formula	space group	system	method	remark	result
rearranged form of fluorinated β-Ga2O3(010), with terminal F and bridging F, after replacing 2.2 O per nm² by 2 F each	-	reaction O(surface) + 2 HF(g) → 2 F(surface) + H2O(g), 1.37 nm² slab cell	r2SCAN+rVV10	not checked against measurements; a rebuilt layer, which a real surface needn't reach	mean reaction energy (from zero up to this coverage) -1.02 eV; mean reaction energy (from 1.5 per nm² up to this coverage) -0.91 eV
substitutional Cl at the O site in a-InGaZnO with In:Ga:Zn = 1:3:6	-	at an O site originally bonded to In at 2.12 Å, Zn at 2.15 Å, In at 2.29 Å, In at 2.41 Å, Fermi level at the conduction band minimum, against ½Cl2 and ½O2	HISS	a learned potential made the glass; not checked against measurements; one site in one model; includes a lasting rearrangement of the glass	formation energy (charge +1) 0.91 eV
insertion reaction Si₂H₆ + SiH₂ → Si₃H₈ in the gas phase	-	-	ωB97X-D3(BJ)	-	Si-H distance (broken bond, in the product) 3.16 Å; Si-H Mayer bond order (broken bond, in the product) 0.00; Si-Si distance (new bond in the product) 2.33 Å; Si-Si Mayer bond order (new bond in the product) 0.94; Si-H distance (new bond in the product) 1.49 Å; Si-H Mayer bond order (new bond in the product) 0.95
SiO₂(101) surface (α-cristobalite) bearing 4.9 OH/nm² as single silanols	-	reaction O-HfCl3* + H2S → O-HfCl2(SH)* + HCl (co-reactant's ligand exchange; following O-H* + HfCl4 → O-HfCl3* + HCl; the grafted Hf is bonded to one O and one OH of the surface), in-plane supercell area 1.63 nm²	r2SCAN+rVV10	the saddle covers only part of the step; the saddle may be that of another motion	lower bound on the transition state's imaginary frequency 42 cm-1
substitutional Al on the Ru site at the Σ3 (112)[11̄0] symmetric tilt grain boundary of CsCl-type RuAl	-	substituting on the most compressed Ru site, one antisite atom per 0.87 nm²	r2SCAN	not checked against measurements; the host has moments that may be an artifact	segregation energy from a substitutional site in bulk RuAl (negative if bound) 0.30 eV
clean copper (100) surface	-	ordered monolayer of the phosphonic acid C12H27O3P (R-PO(OH)2 → RPO3* + H2, R = dodecyl)	r2SCAN+rVV10 on rev-vdW-DF2 geometries	this kind of calculation missed its lab check	packing density with the lowest energy per molecule (out of 3.94, 4.51 and 5.26) 3.94 molecules/nm²
a single Rh adatom on Rh(111) with Ir in a quarter of its top layer	-	-	r2SCAN+rVV10	not checked against measurements; the program warned about an electronic state; the slab's magnetism may be an artefact; the added element's arrangement is assumed	hopping diffusion barrier in the easiest direction 0.392 eV
thermal ALD of CuAl2 on Al-terminated θ-CuAl2(001) from Cu(dmap)2, then AlCl3, then H2	-	doses: 10 Pa for 2 s then 100 Pa for 10 s then 100 Pa for 10 s, with 5 s purges, dmap: 1-dimethylamino-2-propoxide	a mean-field microkinetic model on rev-vdW-DF2 (worse than guessing on published processes)	this model missed its lab check; the precursor already loosens a ligand as it lands; the model has no sink for the precursor's carbon, so any that stays limits growth; saturation is unsure, as dense layers rebuild the surface; no growth of CuAl2, with solid C favoured; that may be false, as this functional puts deposition too far uphill; not yet steady	net Al growth per cycle (200 °C) 0.00 atoms/nm²; net Cu growth per cycle (200 °C) 0.035 atoms/nm²
monoclinic HfO₂	-	nearest-neighbor Nᵢ–Hᵢ pair, charge +2, atom: O with 1 N at 1.44 Å and 3 Hf at 2.21 to 2.39 Å, 1.4 Å from the defect	r2SCAN ΔSCF	such values missed their lab check	core-level O 1s binding-energy shift (relative to the same site in the perfect crystal) 3.29 eV; core-level O 1s binding-energy shift (relative to the mean over O's sites in the perfect crystal) 3.04 eV; initial-state part of the O 1s shift (relative to the same site in the perfect crystal) 3.09 eV; final-state (screening) part of the O 1s shift (relative to the same site in the perfect crystal) 0.20 eV
hydrogen-decorated oxygen vacancy close to the a-Al₂O₃/bixbyite-In₂O₃(001) interface	-	4.7 Å away from interface 1, within the bixbyite In₂O₃	HSE06	one site in one model; the passivant doesn't stay bonded at the defect; its depth differs with its charge	net spin moment (charge state +3) 0.00 μB; length of the H atom's shortest bond, to O (charge state +3) 0.966 Å; intrinsic atomic orbital (IAO) charge of the H atom (charge state +3) 0.37 e
near-interfacial H_i defect in an a-Al₂O₃/a-InGa₃Zn₂O₈ stack	-	depth of 2.4 Å in amorphous Al₂O₃ from interface 2, 1 O neighbor(s) in charge state +1, 2 Al neighbor(s) in charge state -1	HSE06	one site in one model; one charge is only metastable; this method missed its lab check	transition level above valence band of amorphous Al2O3 (+1/-1) 3.74 eV; transition level below conduction band of amorphous Al2O3 (+1/-1) 1.70 eV
zinc-blende SiGe	F-43m	B on Ge's site next to a vacancy of Si, an ordered alloy, net spin 1 μB at charge 0 and 2 μB at charge -1	DD-r2SCAN	the spin is unsure; such values missed their lab check	emission width at 0 K (electron capture at charge 0) 0.09 eV; emission width at 0 K (hole capture at charge -1) 0.06 eV